Simulation summary

F4 Ge5 O8(100) slab in P2/m by r2SCAN+rVV10 => specific surface energy 0.17 J/m²
B2 Nb3(110) slab in P4/mbm by DFT (PBE) => specific surface energy 3.29 J/m²
B2 Mo2 Zn3(010) slab in Cmmm by r2SCAN+rVV10 => specific surface energy 1.36 J/m²
Ac1 P1 Pd1(10-12) slab in P63/mmc by DFT (r2SCAN) => specific surface energy 0.96 J/m²
Er5Pt3 in I4/mcm, (112) surface by DFT (r2SCAN) => specific surface energy 1.09 J/m²
Ge1 O1 Yb3(001) slab in Pnma by r2SCAN+rVV10 => specific surface energy 1.03 J/m²
YSiCl5 in C2/m, (10-1) surface by r2SCAN+D4 => specific surface energy 0.14 J/m²
La1 Rh1 Si1(100) slab in P213 by r2SCAN+rVV10 => specific surface energy 1.64 J/m²
La2 Mg1 Sc1(111) slab in Fm-3m by DFT (PBE) => specific surface energy 0.92 J/m²
Ac1 Al1 N2(110) slab in Cmce by r2SCAN+rVV10 => specific surface energy 1.48 J/m²
BaNi12B6 in R-3m, (10-11) surface, no spin by DFT (r2SCAN) => specific surface energy 1.94 J/m²
HfIrPt in Pnma, (013) surface by DFT (r2SCAN) => specific surface energy 2.00 J/m²
YTa5Ru4 in P4/mmm, (001) surface, another cut by DFT (r2SCAN) => specific surface energy 1.86 J/m²
CdCl2-type CdBr2 in R-3m, (0001) surface by r2SCAN+rVV10 => specific surface energy 0.10 J/m²
In1 N1 Sr2(100) slab in Pmma by r2SCAN+rVV10 => specific surface energy 0.62 J/m²
WC-type RuB(11-20) slab by DFT (r2SCAN) => specific surface energy 3.12 J/m²